Calculated properties

Al4W2Ca (I4/mmm, tetragonal) by r2SCAN -> compression modulus 138 GPa
GaLaSi (I41md, tetragonal) by r2SCAN -> free-carrier plasma frequency 2.35 eV, rms electron group velocity at EF 4.18 ×10⁵ m/s, ρ0λ product 41.6 ×10⁻¹⁶ Ω m², minimum unscreened plasma frequency 2.26 eV, highest plasma frequency ωp in any direction 2.39 eV, resistivity scaling figure of merit ρλ for the best axis 39.2 ×10⁻¹⁶ Ω m²
C13H22O4 (P-1, triclinic) by r2SCAN + spin-orbit coupling -> spin splitting of the valence band 0.00 meV, spin-splitting parameter α of the valence band 0.00 eV Å, SOC-induced conduction-band spin splitting 0.00 meV, spin-splitting parameter α of the conduction band 0.00 eV Å
IrY4Te2S (P2/m, monoclinic) by r2SCAN+rVV10 -> ρλ along the worst axis 30.9 ×10⁻¹⁶ Ω m²
YNiAl2 (Pnma) by r2SCAN -> ⟨V_Bader⟩(Y) 16.0 Å3, ⟨V_Bader⟩(Ni) 26.6 Å3, ⟨V_Bader⟩(Al) 14.0 Å3
YNbAl4 (F-43m) by r2SCAN -> reflectance at a wavelength of 450 nm 54 %, reflectance at a wavelength of 550 nm 57 %, reflectance at a wavelength of 633 nm 56 %, reflectance at a wavelength of 650 nm 57 %
Y4SrSe5 (C2/m, monoclinic) by r2SCAN+rVV10 -> formation energy from the elements -2.09 eV/atom
AgLuSrS3 (C2/m, monoclinic) by r2SCAN -> electron effective mass along b 0.34 m_0, electron effective mass along the c axis 0.36 m_0, effective electron mass along a* 1.0 m_0